- ordered PbSe0.5Te0.5 (space group I41/amd, #141): r2SCAN energy of formation -0.6 eV/atom
- Cs2RbScF6 (space group Fm-3m): MS0 energy of formation -3.4 eV/atom
- Mg5 Se4 Sr1 Te2 (space group C2, #5): HSE06 energy of formation -1.3 eV/atom
- Ba3WO6 (space group C2/m): HSE06 energy of formation -2.7 eV/atom
- intermetallic Ni8Cu2Au (space group C2/m, #12): r2SCAN (remark: doubtful: it includes the strain energy of another functional's geometry) energy of formation 0.1 eV/atom
- lithium lead oxide Li2PbO3 (space group C2/c, #15): HSE06 energy of formation -1.4 eV/atom
- Ba2SrCaO4 (space group P4/mmm): rSCAN energy of formation -2.8 eV/atom
- intermetallic Co4In3Sn4Pb (space group Amm2, #38): r2SCAN energy of formation 0.1 eV/atom